rock-salt lithium iodide(110) slab, 4.2 Å slab
functional: r²SCAN+rVV10
surface energy: 0.23 J/m²

Co₅Si(110) slab [P4/mmm], 9.1 Å slab
functional: r²SCAN
surface energy: 2.12 J/m²

CoAs₂O₆(112̄0) slab [P3̄1m], 9.6 Å slab
functional: GGA-PBEsol
remark: not the ground state
surface energy: 1.17 J/m²

PbCdOCl₂(010) slab [P2₁/c], 12.1 Å slab
functional: MACE-MPA-0 (machine-learned potential)
surface energy: 0.11 J/m²

TiNbMnRu(110) slab [F4̄3m], 6.5 Å slab
functional: PET-OMat-S (machine-learned potential)
surface energy: 2.50 J/m²

V₅Cu(010) slab [Cmmm], 6.0 Å slab
functional: r²SCAN+rVV10
surface energy: 3.45 J/m²

BaAu(100) slab [Pnma], 12.4 Å slab
functional: GGA-PBEsol
surface energy: 0.62 J/m²

InAl₄PSb₄(100) slab [I4̄], 19.2 Å slab
functional: r²SCAN
surface energy: 1.02 J/m²

InSn₃Se₄(110) slab [P4/mmm], 11.8 Å slab
functional: PET-OMat-S (machine-learned potential)
surface energy: 0.10 J/m²

YCoSn [Pnma], (100) surface, 3.6 Å film
functional: HSE06
remark: doubtful: it includes the strain energy of another functional's geometry
surface energy: 1.23 J/m²

NbW₂(100) slab [Cmmm], 4.8 Å slab
functional: PET-OMAD-S (machine-learned potential)
surface energy: 3.62 J/m²

MgAg₃In₃(101̄1) slab [R3̄], 12.7 Å slab
functional: PET-OMAD-S (machine-learned potential)
surface energy: 0.79 J/m²

rhombohedral ScCuO₂(112̄0) slab, 9.6 Å slab
functional: GGA-PBEsol
surface energy: 1.09 J/m²

Sc₃AgIn₂(101̄0) slab [P3̄m1], 8.5 Å slab
functional: r²SCAN+rVV10
surface energy: 1.39 J/m²

TlO₃Cl(112̄0) slab [R3m], 6.0 Å slab
functional: GGA-PBEsol
surface energy: 0.11 J/m²

Nb₃Ru(010) slab [Cmcm], 9.0 Å slab
functional: r²SCAN
surface energy: 2.55 J/m²